According to HSE06 on r²SCAN+rVV10 geometries, a freestanding (010)-oriented ZrO2 thin film 5 cation layers thick, cut from the ferroelectric orthorhombic Pca2_1 phase (polar axis along c, clean surfaces) (remark: this method missed its lab check; it may have no barrier to the lower form; only metastable; the k-mesh can miss a band edge) has a bulk-based ionization potential (IP) of the surface with higher E_vac of 8.43 eV and an IP (bulk VBM, lower-vacuum-level side) of 8.38 eV.
According to one-shot HSE06 on r²SCAN+rVV10 orbitals and geometries, a freestanding (011)-oriented HfO2 thin film 8 cation layers thick, cut from the ferroelectric orthorhombic Pca2_1 phase (polar direction c, surface excess of 3 O per 37 Å² on each side, as peroxo species) (remark: not checked against measurements; the k-mesh can miss a band edge) has an ionization potential of the positively poled surface of 7.49 eV, a VBM depth below the vacuum level of the negative polar face of 8.74 eV, an electron affinity E_vac − EC on the side with positive bound polarization charge of 3.14 eV, an electron affinity of the negative polar surface of 4.38 eV and a calculated band-gap energy (counting any surface states) of 4.36 eV.
At the HSE06 on r²SCAN+rVV10 geometries level, a free-standing (100) film of 8 cation layers cut from brookite (Pbca) TiO2 (indexed on a 9.2 × 5.4 × 5.1 Å cell, bare) (remark: not checked against measurements; the k-mesh can miss a band edge) shows an ionisation potential averaged over the two faces of 8.81 eV, an electron affinity χ (two-surface average) of 4.96 eV and a calculated band-gap energy (counting any surface states) of 3.85 eV.
At the r²SCAN+rVV10 level, a freestanding (110)-oriented rutile GeO2 (P42/mnm) film 4 cation layers thick (+2% in-plane biaxial strain, unpassivated) (remark: the same calculation in HSE06 missed its lab check; the k-mesh can miss a band edge) shows a mean bulk-based ionization potential (IP) of the top and bottom surfaces of 8.34 eV.